Within BLYP, rhombohedral LaYS2 [R-3m, no. 166] (remark: doubtful: it includes the strain energy of another functional's geometry) is found to have a formation energy from the elements of -2.1 eV per atom.
La4PdSn3 [Pmm2] was studied in DFT (PBEsol), where its density of electronic states g(E) within roughly 0.4 eV on either side of the Fermi level equals 0.924 states/eV per atom.
A neutral vacant Mg site (site 1 of 4) in trigonal Mg4Sn3Ge3O16 [P3m1, no. 156] (26-atom cell, from the pure elements) was studied in SevenNet-l3i5+D3(BJ) (machine-learned potential), where its E_form equals 8.8 eV.
Within DFT (PBEsol), a (010)-oriented monoclinic Y3Sc7 surface [C2/m, no. 12] (7.0 Å film) is found to have a density of electronic states g(E) within roughly 0.2 eV on either side of the Fermi level of 2.418 states/eV per atom.
Within hybrid DFT (HSE06), monoclinic InGa2Al5P8 [Pm, no. 6] is found to have a calculated largest eigenvalue gap in the neighborhood of the Fermi level of 2.269 eV and a calculated energy separation between the highest filled and lowest empty states of 2.269 eV.
Within vdW-DF-C09, orthorhombic MoPd2 [Immm, no. 71] is found to have a density of electronic states g(E) within roughly 0.4 eV on either side of the Fermi level of 0.673 states/eV per atom.
rhombohedral Rh3Ga2Al2 [R-3m, no. 166] was studied in r2SCAN+SOC, where its calculated Eg equals 0.0 eV.
Within DFT (r2SCAN), a neutral vacant Co site in trigonal Ru2CoNi3Al6 [P3m1, no. 156] (48-atom cell, from the pure elements) is found to have an E_form of 1.1 eV.
orthorhombic Cu3AuAg2In4Sn2 [Fmm2, no. 42] was studied in PET-OMAD-S (machine-learned potential), where its VRH shear modulus G equals 19.01 GPa, its E_Hill equals 52.62 GPa, its frequency of the highest optical mode at Γ in the computed cell equals 188.5 cm-1, its formation energy referenced to the P-4m2 phases of Au2AgIn2Sn and Cu2AgIn2Sn equals 2.949 meV/atom, its VRH Poisson's ratio equals 0.384 and its aggregate compressional wave velocity VP equals 3.377 km/s.
Within DFT (PBEsol), substitutional Fe on the Ga site in tetragonal Ga2S2Te [I41md, no. 109] (1 in 16) is found to have a cell spin magnetic moment of 5 μ_B and a maximum atom-resolved spin moment of 3.366 μ_B.
A neutral vacant Rb site in cubic RbKMnF6 [F-43m, no. 216] (36-atom cell) was studied in DFT (r2SCAN), where its average outward breathing displacement of the defect's nearest neighbours equals 0.044 Å and its largest displacement of a host atom equals 0.049 Å.
Within SevenNet-l3i5 (machine-learned potential), tetragonal BaBiS2F [P4/nmm, no. 129] (remark: without LO-TO splitting) is found to have an ω_max(Γ) of 350 cm-1.
trigonal Bi4As2Se3 [P-3m1, no. 164] was studied in optB88-vdW, where its calculated largest eigenvalue gap in the neighborhood of the Fermi level equals 0.350 eV and its calculated energy separation between the highest filled and lowest empty states equals 0.350 eV.
Within HISS, a (010)-oriented monoclinic BiAs3Se6 surface [P21/m, no. 11] (7.7 Å film) is found to have a calculated lowest direct band-gap energy E_dir of 1.405 eV.
Within r2SCAN+D3(BJ), a sheet of Bi2Te3 [R3m] (2 layers) is found to have an electron affinity of 4.4 eV. In experiments on Bi2Te3 (R-3m), the electron affinity is 5.2 eV.
Within DFT (PBEsol), trigonal PdNiIn3 [P-3m1, no. 164] is found to have a formation energy from the elements of -0.3 eV per atom.
Within DFT (r2SCAN), a neutral vacant Mn site in tetragonal BaYMn4P4 [P4/mmm, no. 123] (40-atom cell) (remark: doubtful: the cells may be in different spin or electronic states, so their differences needn't come from the stated change) is found to have a cell spin magnetic moment of 29.86 μ_B.
Within TM, a 2D form of tetragonal VTe4 [P4/nbm, no. 125] (2 layers) is found to have a density of electronic states g(E) within roughly 0.2 eV on either side of the Fermi level of 0.163 states/eV per atom, a spin polarization around the Fermi energy of 26.41 % and a maximum atom-resolved spin moment of 1.405 μ_B.
tetragonal SrIr2As2 [I4/mmm, no. 139] was studied in DFT (r2SCAN), where its a equals 4.054 Å, its unit cell dimension c equals 12.27 Å, its density equals 10.24 g/cm³, its mean NN distance equals 2.632 Å and its separation of the closest pair of atoms equals 2.460 Å.
A neutral vacant Ag site (site 3 of 4) in trigonal Ag4CuIn3 [P3m1, no. 156] (32-atom cell) was studied in r2SCAN+D3(BJ)-ATM, where its density of electronic states g(E) within roughly 0.4 eV on either side of the Fermi level equals 0.288 states/eV per atom.
hexagonal Zr5In [P-62m, no. 189] was studied in rev-vdW-DF2, where its density of electronic states g(E) within roughly 0.4 eV on either side of the Fermi level equals 1.048 states/eV per atom.
Within mBEEF, a neutral Au-on-Y antisite defect in hexagonal Mg3Y3Au2Ga [P-62m, no. 189] (27-atom cell, from the pure elements) (remark: doubtful: it includes the strain energy of another functional's geometry) is found to have an E_form of 1.3 eV.
Within DFT (PBEsol), the (100) surface of BaAu2InSn [I-4m2] (9.3 Å film) (remark: doubtful) is found to have a density of electronic states g(E) within roughly 0.2 eV on either side of the Fermi level of 0.484 states/eV per atom.
Within DFT (PBEsol), substitutional Ga on the In site (site 1 of 3) in tetragonal CoIn6 [P4/mmm, no. 123] (1 in 24) is found to have a ΔE_sub of 0.0 eV.